## ClLuMoO4(001) slab in P-1, #2, 13.0 Å slab
HSE results
ionisation energy: 8.97 eV

## ClSbSe in R-3m, #166, sheet, 5 monolayers
DFT-LDA results
remark: doubtful
ionisation energy: 6.46 eV

## HLaO(11-20) slab in R-3m, #166, 4.0 Å slab
GGA-PBEsol results
ionisation energy: 4.48 eV

## alpha-cristobalite silicon(IV) oxide(001) slab in P4_12_12, #92, 8.8 Å slab
r²SCAN results
ionisation energy: 8.34 eV
expt.: SiO2 (amorphous): ionisation energy 9.4 eV

## beta-zinc molybdenum oxide(110) slab, 10.8 Å slab
revTPSS results
ionisation energy: 8.05 eV

## S5Se5Sn4Ti, neutral S(Se) center (site 5 of 5) in a sheet, 30-atom supercell
HSE results
remark: doubtful
ionisation energy: 6.63 eV

## Ge6TeSe5 in Cm, (010) surface, 5.9 Å film
LAK results
ionisation energy: 5.23 eV

## As2Ga5N2P(11-20) slab in R3m, #160, 7.3 Å slab
HSEsol results
ionisation energy: 5.59 eV

## AsP in P2/m, #10, sheet, 1-layer-thick film
rVV10 results
ionisation energy: 5.86 eV

## ordered ReS0.5Se1.5 in P-1, #2, sheet, 3 monolayers
DFT-LDA results
ionisation energy: 5.46 eV

## SrCaGe in F-43m, (110) surface, 10.4 Å film
HSE results
ionisation energy: 3.24 eV

## magnesium manganese chloride MgMn2Cl6 in C2/m, #12, sheet, 2 monolayers
vdW-DF2 results
remark: not the ground state
ionisation energy: 6.98 eV

## AtLaO, sheet
HSE results
ionisation energy: 6.58 eV

## tetragonal rutile tin(IV) oxide(101) slab, 13.3 Å slab
GGA-PBEsol results
ionisation energy: 7.29 eV
expt.: SnO2 (P42/mnm): ionisation energy 8.6 eV

## LiMgInO3 in Imm2, (010) surface, 8.6 Å film
HSEsol results
ionisation energy: 6.32 eV

## magnesium indium bromide MgInBr3 in Pnma, #62, (001) slab, 15.1 Å slab
r²SCAN results
ionisation energy: 5.90 eV